Relaxed structures from a DFT study of these cases:
- methoxo(methyl)bis(methylcyclopentadienyl)hafnium adsorbed on chlorinated monoclinic HfO2(-111), with 2.3 terminal Cl and 6.9 bridging Cl per nm²
- the reaction Cl* + Hf(MeCp)2Me(OMe) → Me* + Hf(MeCp)2Cl(OMe) (Hf(MeCp)2Me(OMe) = methoxo(methyl)bis(methylcyclopentadienyl)hafnium) on chlorinated monoclinic HfO2(-111), with 2.3 terminal Cl and 6.9 bridging Cl per nm²
- the reaction Cl* + Hf(MeCp)2Me(OMe) → OMe* + Hf(MeCp)2MeCl (Hf(MeCp)2Me(OMe) = methoxo(methyl)bis(methylcyclopentadienyl)hafnium) on chlorinated monoclinic HfO2(-111), with 2.3 terminal Cl and 6.9 bridging Cl per nm²

They can include metastable forms and reference structures, such as a clean host or a free molecule. Learned potentials proposed many of the starting structures, and made any amorphous part.

A slab (CCl23H3Hf36O60), relaxed in r2SCAN+rVV10 with the first 42 atoms held:
123
Lattice="11.8704 0 0 -4.9449 11.0328 0 0 0 35" pbc="T T F"
Cl 4.512 2.11 6
Cl -1.092 5.788 6.001
Cl 5.172 9.465 6
Cl -0.351 2.509 6.469
Cl 5.913 6.187 6.468
Cl 0.31 9.863 6.469
Cl 7.944 3.608 6.684
Cl 2.34 7.286 6.684
Cl -3.265 10.963 6.684
Cl 7.888 0.628 6.99
Cl 2.283 4.305 6.99
Cl -3.322 7.982 6.99
O 10.39 0.469 8.192
Hf 9.594 2.335 8.177
O 4.785 4.146 8.191
Hf 3.989 6.012 8.177
O -0.821 7.824 8.192
Hf -1.616 9.69 8.177
Hf 3.752 2.41 8.281
Hf -1.853 6.087 8.281
Hf 4.412 9.765 8.281
O 4.139 0.48 8.472
O -1.466 4.158 8.473
O 4.799 7.835 8.473
Hf 6.124 0.074 8.667
Hf 0.519 3.752 8.666
Hf 6.784 7.429 8.666
O 1.78 2.051 8.759
O 8.045 5.728 8.76
O 2.44 9.406 8.759
Hf 0.452 0.42 8.874
Hf 6.717 4.098 8.874
Hf 1.112 7.775 8.874
O 5.896 2.092 9.122
O 0.29 5.77 9.122
O 6.556 9.447 9.122
O -0.585 2.196 9.509
O 5.68 5.873 9.509
O 0.076 9.551 9.509
O 8.383 2.891 9.671
O 2.778 6.569 9.671
O -2.828 10.246 9.671
O 3.76 2.921 10.39
O -1.849 6.604 10.377
O 4.42 10.276 10.389
O 6.624 0.192 10.75
O 1.022 3.864 10.749
O 7.281 7.546 10.748
O 0.23 0.289 10.985
O 6.494 3.967 10.985
O 0.891 7.646 10.986
Hf 5.438 2.034 11.284
Hf -0.171 5.711 11.285
Hf 6.1 9.386 11.283
O -1.416 4.081 11.437
O 4.192 0.409 11.453
O 4.849 7.767 11.453
Hf -0.273 2.316 11.621
Hf 5.993 5.996 11.621
Hf 0.388 9.671 11.624
Hf 8.528 3.479 11.664
Hf 2.921 7.154 11.666
Hf -2.682 10.831 11.667
O 9.671 1.692 11.831
O 4.067 5.369 11.829
O -1.535 9.048 11.84
Hf 8.43 0.063 11.982
Hf 2.823 3.741 11.982
Hf -2.768 7.409 11.983
O 1.755 1.818 12.299
O 8.016 5.498 12.294
O 2.413 9.177 12.299
O 7.238 1.913 12.519
O 1.634 5.588 12.518
O -3.971 9.266 12.518
O 4.496 2.842 12.888
O -1.127 6.494 12.862
O 5.158 10.2 12.885
O -0.124 2.913 13.642
O 6.142 6.587 13.643
O 0.527 10.251 13.653
O 8.849 3.595 13.752
O 3.238 7.265 13.752
O -2.36 10.938 13.756
O 7.974 0.006 14.146
O 2.37 3.682 14.148
O -3.232 7.361 14.158
Hf 1.546 1.683 14.41
Hf 7.818 5.364 14.408
Hf 2.204 9.033 14.412
O 0.208 0.064 14.512
O 6.474 3.743 14.513
O 0.87 7.417 14.525
Hf 7.732 2.03 14.57
Hf 2.122 5.706 14.571
Hf -3.481 9.381 14.565
O 9.716 1.63 14.81
O 4.109 5.303 14.813
O -1.508 8.982 14.875
Hf 4.498 3.372 14.991
Hf 5.156 10.73 14.988
O 3.455 1.632 15.128
Hf -1.355 3.452 15.137
O -2.15 5.312 15.145
Hf -1.107 7.057 15.057
Hf 4.91 7.124 15.135
O 4.123 8.987 15.113
Hf -0.697 10.804 15.149
Cl 5.984 1.474 16.264
Cl 0.386 5.153 16.285
Cl 6.642 8.83 16.265
Cl 0.315 2.173 16.604
Cl 6.589 5.852 16.608
Cl 0.99 9.537 16.618
Cl 8.597 3.249 16.823
Cl 2.997 6.94 16.821
Cl -2.616 10.614 16.845
C -1.754 7.274 17.2
Cl 3.792 3.67 17.292
H -2.759 7.707 17.293
Cl 4.444 11.02 17.287
H -1.796 6.321 17.735
H -1.101 7.942 17.773

A molecule (C13ClH17HfO), relaxed in r2SCAN+rVV10:
33
C13ClH17HfO
Cl 1.623 -0.693 -2.106
Hf 0.491 -0.01 -0.074
C 0.38 2.119 1.241
C 0.334 2.552 -0.109
C -0.811 3.233 -0.777
C 1.561 2.199 -0.701
C 2.39 1.598 0.288
C 1.665 1.571 1.493
H -0.416 2.234 1.964
H -0.824 3.021 -1.846
H -0.74 4.316 -0.646
H -1.761 2.903 -0.358
H 1.821 2.337 -1.739
H 3.387 1.216 0.129
H 2.011 1.181 2.437
C -0.832 -1.722 1.212
C -0.124 -2.465 0.239
C -0.701 -3.26 -0.886
C 1.255 -2.343 0.55
C 1.395 -1.532 1.692
C 0.095 -1.129 2.099
H -1.905 -1.596 1.245
H -0.187 -3.043 -1.824
H -1.761 -3.048 -1.018
H -0.598 -4.33 -0.692
H 2.061 -2.775 -0.022
H 2.326 -1.263 2.167
H -0.144 -0.506 2.947
C -2.436 -0.17 -1.396
O -1.24 0.303 -0.87
H -3.128 0.661 -1.576
H -2.927 -0.877 -0.715
H -2.261 -0.682 -2.349

A slab (CCl23H3Hf36O60), relaxed in r2SCAN+rVV10 with the first 42 atoms held:
123
Lattice="11.8704 0 0 -4.9449 11.0328 0 0 0 35" pbc="T T F"
Cl 4.512 2.11 6
Cl -1.092 5.788 6.001
Cl 5.172 9.465 6
Cl -0.351 2.509 6.469
Cl 5.913 6.187 6.468
Cl 0.31 9.863 6.469
Cl 7.944 3.608 6.684
Cl 2.34 7.286 6.684
Cl -3.265 10.963 6.684
Cl 7.888 0.628 6.99
Cl 2.283 4.305 6.99
Cl -3.322 7.982 6.99
O 10.39 0.469 8.192
Hf 9.594 2.335 8.177
O 4.785 4.146 8.191
Hf 3.989 6.012 8.177
O -0.821 7.824 8.192
Hf -1.616 9.69 8.177
Hf 3.752 2.41 8.281
Hf -1.853 6.087 8.281
Hf 4.412 9.765 8.281
O 4.139 0.48 8.472
O -1.466 4.158 8.473
O 4.799 7.835 8.473
Hf 6.124 0.074 8.667
Hf 0.519 3.752 8.666
Hf 6.784 7.429 8.666
O 1.78 2.051 8.759
O 8.045 5.728 8.76
O 2.44 9.406 8.759
Hf 0.452 0.42 8.874
Hf 6.717 4.098 8.874
Hf 1.112 7.775 8.874
O 5.896 2.092 9.122
O 0.29 5.77 9.122
O 6.556 9.447 9.122
O -0.585 2.196 9.509
O 5.68 5.873 9.509
O 0.076 9.551 9.509
O 8.383 2.891 9.671
O 2.778 6.569 9.671
O -2.828 10.246 9.671
O 3.76 2.922 10.39
O -1.849 6.604 10.377
O 4.42 10.276 10.389
O 1.022 3.864 10.749
O 7.281 7.546 10.748
O 6.624 0.192 10.75
O 0.23 0.289 10.985
O 6.494 3.967 10.985
O 0.891 7.646 10.986
Hf 5.438 2.034 11.284
Hf -0.172 5.711 11.285
Hf 6.1 9.386 11.283
O -1.416 4.081 11.437
O 4.192 0.409 11.453
O 4.849 7.766 11.453
Hf -0.273 2.316 11.621
Hf 5.993 5.996 11.621
Hf 0.388 9.671 11.625
Hf 8.528 3.479 11.664
Hf 2.921 7.154 11.666
Hf -2.682 10.831 11.667
O 9.671 1.692 11.832
O 4.067 5.369 11.829
O -1.536 9.048 11.84
Hf 8.43 0.063 11.982
Hf 2.823 3.741 11.982
Hf -2.768 7.408 11.983
O 1.755 1.818 12.299
O 8.016 5.498 12.295
O 2.413 9.177 12.299
O 7.238 1.913 12.519
O 1.634 5.588 12.518
O -3.971 9.266 12.518
O 4.496 2.842 12.887
O -1.127 6.494 12.862
O 5.158 10.2 12.885
O -0.124 2.913 13.642
O 6.142 6.587 13.643
O 0.527 10.251 13.653
O 8.848 3.595 13.752
O 3.238 7.264 13.752
O -2.36 10.938 13.757
O 7.973 0.006 14.146
O 2.369 3.682 14.148
O -3.232 7.361 14.158
Hf 1.545 1.683 14.41
Hf 7.817 5.363 14.408
Hf 2.204 9.032 14.412
O 0.208 0.064 14.513
O 6.474 3.743 14.513
O 0.87 7.417 14.525
Hf 7.732 2.029 14.57
Hf 2.122 5.706 14.571
Hf -3.481 9.381 14.565
O 9.716 1.629 14.81
O 4.109 5.303 14.814
O -1.508 8.982 14.875
Hf 4.497 3.372 14.992
Hf 5.156 10.73 14.988
O 3.455 1.632 15.128
Hf -1.355 3.452 15.138
O -2.15 5.312 15.145
Hf -1.107 7.057 15.058
Hf 4.91 7.124 15.135
O 4.123 8.987 15.112
Hf -0.697 10.804 15.149
Cl 5.984 1.474 16.264
Cl 0.385 5.153 16.285
Cl 6.642 8.831 16.265
Cl 0.314 2.173 16.605
Cl 6.589 5.852 16.609
Cl 0.99 9.537 16.618
Cl 8.597 3.249 16.823
Cl 2.997 6.941 16.821
Cl -2.616 10.615 16.845
C -1.756 7.273 17.201
Cl 3.791 3.669 17.292
H -2.761 7.705 17.294
Cl 4.444 11.02 17.288
H -1.797 6.319 17.734
H -1.104 7.941 17.775

A slab (Cl24Hf36O60), relaxed in r2SCAN+rVV10 with the first 42 atoms held:
120
Lattice="11.8704 0 0 -4.9449 11.0328 0 0 0 35" pbc="T T F"
Cl 4.512 2.11 6
Cl -1.092 5.788 6.001
Cl 5.172 9.465 6
Cl -0.351 2.509 6.469
Cl 5.913 6.187 6.468
Cl 0.31 9.863 6.469
Cl 7.944 3.608 6.684
Cl 2.34 7.286 6.684
Cl -3.265 10.963 6.684
Cl 7.888 0.628 6.99
Cl 2.283 4.305 6.99
Cl -3.322 7.982 6.99
O 10.39 0.469 8.192
Hf 9.594 2.335 8.177
O 4.785 4.146 8.191
Hf 3.989 6.012 8.177
O -0.821 7.824 8.192
Hf -1.616 9.69 8.177
Hf 3.752 2.41 8.281
Hf -1.853 6.087 8.281
Hf 4.412 9.765 8.281
O 4.139 0.48 8.472
O -1.466 4.158 8.473
O 4.799 7.835 8.473
Hf 6.124 0.074 8.667
Hf 0.519 3.752 8.666
Hf 6.784 7.429 8.666
O 1.78 2.051 8.759
O 8.045 5.728 8.76
O 2.44 9.406 8.759
Hf 0.452 0.42 8.874
Hf 6.717 4.098 8.874
Hf 1.112 7.775 8.874
O 5.896 2.092 9.122
O 0.29 5.77 9.122
O 6.556 9.447 9.122
O -0.585 2.196 9.509
O 5.68 5.873 9.509
O 0.076 9.551 9.509
O 8.383 2.891 9.671
O 2.778 6.569 9.671
O -2.828 10.246 9.671
O 3.76 2.921 10.388
O -1.846 6.598 10.389
O 4.42 10.276 10.388
O 6.624 0.19 10.748
O 1.019 3.868 10.747
O 7.284 7.545 10.748
O 0.23 0.289 10.986
O 6.495 3.966 10.986
O 0.89 7.644 10.986
Hf 5.438 2.032 11.284
Hf -0.168 5.71 11.284
Hf 6.098 9.387 11.284
O 4.192 0.409 11.451
O -1.414 4.087 11.452
O 4.852 7.764 11.452
Hf -0.273 2.315 11.622
Hf 5.992 5.993 11.622
Hf 0.387 9.67 11.622
Hf 8.527 3.477 11.667
Hf 2.922 7.155 11.667
Hf -2.683 10.832 11.667
O 9.672 1.692 11.827
O 4.067 5.369 11.827
O -1.539 9.046 11.827
Hf 8.43 0.062 11.981
Hf 2.824 3.739 11.982
Hf -2.781 7.417 11.981
O 1.755 1.819 12.296
O 8.02 5.496 12.296
O 2.415 9.174 12.296
O 7.238 1.908 12.518
O 1.632 5.585 12.518
O -3.973 9.263 12.517
O 4.497 2.844 12.883
O -1.108 6.521 12.883
O 5.157 10.199 12.883
O -0.123 2.904 13.642
O 6.142 6.582 13.642
O 0.537 10.26 13.643
O 8.843 3.584 13.751
O 3.238 7.262 13.751
O -2.367 10.94 13.751
O 7.975 0 14.147
O 2.37 3.678 14.146
O -3.236 7.355 14.146
Hf 1.547 1.677 14.412
Hf 7.812 5.354 14.412
Hf 2.207 9.032 14.412
O 0.207 0.058 14.509
O 6.472 3.735 14.508
O 0.867 7.413 14.508
Hf 7.731 2.021 14.572
Hf 2.126 5.699 14.572
Hf -3.48 9.377 14.572
O 9.715 1.622 14.808
O 4.11 5.3 14.808
O -1.495 8.978 14.808
Hf 4.5 3.369 14.993
Hf -1.105 7.047 14.992
Hf 5.16 10.724 14.992
O 3.465 1.628 15.11
Hf -1.353 3.442 15.136
O -2.14 5.305 15.11
Hf 4.912 7.12 15.136
O 4.125 8.983 15.11
Hf -0.693 10.798 15.136
Cl 5.984 1.468 16.268
Cl 0.379 5.146 16.268
Cl 6.644 8.823 16.268
Cl 0.312 2.167 16.606
Cl 6.577 5.845 16.606
Cl 0.972 9.522 16.606
Cl 8.591 3.261 16.811
Cl 2.986 6.939 16.811
Cl -2.619 10.616 16.811
Cl 3.774 3.664 17.285
Cl -1.83 7.342 17.285
Cl 4.434 11.02 17.285

A slab (CCl23H3Hf36O61), relaxed in r2SCAN+rVV10 with the first 42 atoms held:
124
Lattice="11.8704 0 0 -4.9449 11.0328 0 0 0 35" pbc="T T F"
Cl 4.512 2.11 6
Cl -1.092 5.788 6.001
Cl 5.172 9.465 6
Cl -0.351 2.509 6.469
Cl 5.913 6.187 6.468
Cl 0.31 9.863 6.469
Cl 7.944 3.608 6.684
Cl 2.34 7.286 6.684
Cl -3.265 10.963 6.684
Cl 7.888 0.628 6.99
Cl 2.283 4.305 6.99
Cl -3.322 7.982 6.99
O 10.39 0.469 8.192
Hf 9.594 2.335 8.177
O 4.785 4.146 8.191
Hf 3.989 6.012 8.177
O -0.821 7.824 8.192
Hf -1.616 9.69 8.177
Hf 3.752 2.41 8.281
Hf -1.853 6.087 8.281
Hf 4.412 9.765 8.281
O 4.139 0.48 8.472
O -1.466 4.158 8.473
O 4.799 7.835 8.473
Hf 6.124 0.074 8.667
Hf 0.519 3.752 8.666
Hf 6.784 7.429 8.666
O 1.78 2.051 8.759
O 8.045 5.728 8.76
O 2.44 9.406 8.759
Hf 0.452 0.42 8.874
Hf 6.717 4.098 8.874
Hf 1.112 7.775 8.874
O 5.896 2.092 9.122
O 0.29 5.77 9.122
O 6.556 9.447 9.122
O -0.585 2.196 9.509
O 5.68 5.873 9.509
O 0.076 9.551 9.509
O 8.383 2.891 9.671
O 2.778 6.569 9.671
O -2.828 10.246 9.671
O 3.762 2.922 10.391
O -1.846 6.6 10.385
O 4.42 10.276 10.389
O 6.625 0.192 10.75
O 1.019 3.869 10.747
O 7.284 7.544 10.748
O 0.228 0.289 10.984
O 6.493 3.965 10.985
O 0.89 7.643 10.987
Hf 5.438 2.031 11.286
Hf -0.17 5.709 11.287
Hf 6.1 9.386 11.282
O 4.191 0.409 11.447
O -1.417 4.082 11.439
O 4.851 7.764 11.452
Hf -0.276 2.318 11.621
Hf 5.993 5.994 11.622
Hf 0.388 9.67 11.623
Hf 8.527 3.477 11.666
Hf 2.923 7.153 11.667
Hf -2.683 10.834 11.663
O 9.67 1.691 11.834
O 4.069 5.365 11.831
O -1.537 9.048 11.82
Hf 8.431 0.059 11.983
Hf 2.823 3.739 11.981
Hf -2.769 7.41 11.985
O 1.747 1.827 12.289
O 8.016 5.495 12.295
O 2.418 9.172 12.296
O 7.24 1.913 12.52
O 1.635 5.585 12.517
O -3.968 9.265 12.512
O 4.49 2.828 12.894
O -1.123 6.49 12.879
O 5.162 10.198 12.885
O -0.132 2.916 13.646
O 6.134 6.576 13.645
O 0.548 10.275 13.638
O -2.376 10.966 13.747
O 8.851 3.597 13.758
O 3.245 7.258 13.752
O 7.983 0.004 14.147
O 2.371 3.678 14.147
O -3.249 7.352 14.157
Hf 1.537 1.689 14.404
Hf 7.812 5.358 14.41
Hf 2.204 9.03 14.411
O 0.207 0.059 14.518
O 6.469 3.736 14.52
O 0.878 7.416 14.513
Hf 7.731 2.025 14.57
Hf 2.12 5.707 14.57
Hf -3.481 9.379 14.556
O -1.498 8.992 14.727
O 9.715 1.626 14.82
O 4.105 5.295 14.828
Hf 4.488 3.361 14.999
Hf -1.12 7.059 15.032
Hf 5.157 10.726 14.992
Hf -1.362 3.451 15.148
Hf 4.908 7.117 15.14
O 4.123 8.982 15.114
Hf -0.705 10.794 15.124
O 3.432 1.624 15.165
O -2.175 5.309 15.195
Cl 5.982 1.457 16.253
Cl 0.388 5.122 16.275
Cl 6.649 8.811 16.261
Cl 0.319 2.146 16.61
Cl 6.593 5.841 16.616
Cl 0.959 9.517 16.601
Cl 8.594 3.216 16.842
Cl 2.988 6.939 16.824
Cl -2.581 10.5 16.845
O -1.538 7.372 16.877
Cl 3.82 3.668 17.311
Cl 4.454 10.998 17.297
H -2.384 5.959 18.115
C -1.919 6.951 18.154
H -2.637 7.657 18.584
H -1.044 6.907 18.809

A molecule (C13ClH17Hf), relaxed in r2SCAN+rVV10:
32
C13ClH17Hf
Cl 0.598 1.992 -2.187
Hf -0.189 0.346 -0.629
C -0.454 -2.061 -1.31
C 0.33 -2.085 -0.134
C -0.001 -2.801 1.135
C 1.557 -1.432 -0.439
C 1.535 -1.05 -1.799
C 0.286 -1.423 -2.335
H -1.451 -2.462 -1.405
H 0.401 -3.817 1.106
H -1.079 -2.881 1.28
H 0.428 -2.309 2.009
H 2.383 -1.296 0.244
H 2.308 -0.506 -2.318
H -0.061 -1.215 -3.335
C 0.517 0.622 1.746
C 0.694 1.898 1.162
C 1.985 2.627 0.993
C -0.596 2.377 0.811
C -1.554 1.414 1.189
C -0.868 0.316 1.755
H 1.31 -0.002 2.13
H 1.963 3.265 0.11
H 2.824 1.937 0.894
H 2.18 3.259 1.864
H -0.795 3.309 0.304
H -2.619 1.486 1.044
H -1.322 -0.584 2.141
C -2.297 0.267 -1.393
H -2.719 1.277 -1.407
H -2.312 -0.11 -2.419
H -2.979 -0.358 -0.807

A slab (C14Cl24H20Hf37O61), relaxed in r2SCAN+rVV10 with the first 42 atoms held:
156
Lattice="11.8704 0 0 -4.9449 11.0328 0 0 0 35" pbc="T T F"
Cl 4.511 2.11 6
Cl -1.092 5.788 6.001
Cl 5.171 9.465 6
Cl -0.351 2.509 6.469
Cl 5.913 6.187 6.468
Cl 0.31 9.863 6.469
Cl 7.944 3.608 6.684
Cl 2.34 7.286 6.684
Cl -3.265 10.963 6.684
Cl 7.888 0.628 6.99
Cl 2.283 4.305 6.99
Cl -3.322 7.982 6.99
O 10.39 0.469 8.192
Hf 9.594 2.335 8.177
O 4.785 4.146 8.191
Hf 3.989 6.012 8.177
O -0.821 7.824 8.192
Hf -1.616 9.69 8.177
Hf 3.752 2.41 8.281
Hf -1.853 6.087 8.281
Hf 4.413 9.765 8.281
O 4.139 0.48 8.472
O -1.466 4.158 8.473
O 4.799 7.835 8.473
Hf 6.124 0.074 8.667
Hf 0.519 3.752 8.666
Hf 6.784 7.429 8.666
O 1.78 2.051 8.759
O 8.045 5.729 8.76
O 2.44 9.406 8.759
Hf 0.452 0.42 8.874
Hf 6.717 4.098 8.874
Hf 1.112 7.775 8.874
O 5.896 2.092 9.122
O 0.29 5.77 9.121
O 6.556 9.447 9.121
O -0.585 2.196 9.509
O 5.681 5.873 9.509
O 0.076 9.551 9.509
O 8.383 2.891 9.671
O 2.777 6.569 9.671
O -2.828 10.246 9.671
O 3.759 2.922 10.39
O -1.845 6.598 10.389
O 4.421 10.277 10.386
O 6.624 0.191 10.747
O 1.019 3.868 10.748
O 7.283 7.545 10.747
O 0.229 0.29 10.986
O 6.495 3.967 10.985
O 0.889 7.643 10.986
Hf 5.438 2.033 11.284
Hf -0.166 5.71 11.284
Hf 6.1 9.386 11.282
O 4.192 0.41 11.449
O 4.851 7.764 11.45
O -1.413 4.087 11.452
Hf -0.271 2.315 11.624
Hf 5.992 5.992 11.622
Hf 0.386 9.671 11.623
Hf 8.528 3.478 11.666
Hf 2.922 7.153 11.667
Hf -2.683 10.834 11.668
O 9.673 1.691 11.83
O 4.067 5.369 11.829
O -1.538 9.046 11.829
Hf 8.428 0.062 11.977
Hf 2.824 3.738 11.985
Hf -2.782 7.418 11.98
O 1.756 1.82 12.299
O 8.02 5.498 12.295
O 2.413 9.175 12.292
O 7.238 1.91 12.515
O 1.634 5.584 12.519
O -3.972 9.264 12.512
O 4.498 2.845 12.885
O -1.108 6.522 12.884
O 5.152 10.191 12.881
O -0.12 2.907 13.643
O 6.142 6.583 13.643
O 0.534 10.263 13.644
O 8.844 3.589 13.749
O -2.361 10.94 13.748
O 3.24 7.263 13.752
O 7.978 0.002 14.141
O -3.233 7.358 14.142
O 2.37 3.675 14.154
Hf 1.551 1.672 14.418
Hf 7.813 5.357 14.411
Hf 2.206 9.034 14.409
O 0.201 0.061 14.493
O 6.474 3.737 14.508
O 0.869 7.411 14.506
Hf 7.732 2.024 14.567
Hf 2.126 5.698 14.574
Hf -3.478 9.381 14.57
O 9.717 1.625 14.805
O 4.111 5.297 14.809
O -1.491 8.978 14.815
Hf 4.504 3.367 14.996
Hf -1.105 7.047 14.985
Hf 5.158 10.725 14.981
O 3.472 1.626 15.115
Hf -1.352 3.445 15.134
O -2.141 5.308 15.113
Hf 4.909 7.121 15.135
O 4.116 8.985 15.127
Hf -0.687 10.794 15.15
Cl 5.995 1.465 16.265
Cl 0.374 5.158 16.276
Cl 6.637 8.819 16.258
Cl 0.313 2.179 16.607
Cl 6.575 5.843 16.608
Cl 1.005 9.522 16.599
Cl 8.593 3.264 16.81
Cl 2.988 6.917 16.814
Cl -2.669 10.628 16.771
Cl 9.414 0.013 17.284
Cl 3.799 3.655 17.301
Cl -1.861 7.353 17.28
H -0.702 9.871 18.763
H 4.865 0.496 18.894
H 0.71 7.305 18.908
H 3.797 8.725 18.877
H 7.507 1.25 19.122
H 6.221 2.457 19.292
C -0.536 10.702 19.453
H 0.119 5.838 19.683
H 3.421 0.009 19.782
C 7.071 1.992 19.796
C 0.729 6.732 19.838
C 3.573 8.908 19.932
H 7.825 2.767 19.957
H 1.756 6.415 20.016
O 2.295 9.434 20.067
H -1.735 8.295 20.222
H 4.334 9.602 20.314
H 3.673 7.958 20.475
C 0.208 7.538 20.983
C -1.014 8.245 21.024
C 6.655 1.378 21.093
Hf 0.796 10.019 21.14
H 4.511 1.936 21.251
C 5.366 1.438 21.683
H 8.512 0.379 21.786
C 7.476 0.629 21.964
C 0.856 7.754 22.225
C -1.133 8.876 22.288
H 1.824 7.358 22.503
H -1.959 9.49 22.615
C 5.393 0.733 22.904
C 0.023 8.564 23.035
C 6.703 0.214 23.073
H 4.564 0.601 23.583
H 2.113 10.668 23.912
H 0.238 8.89 24.04
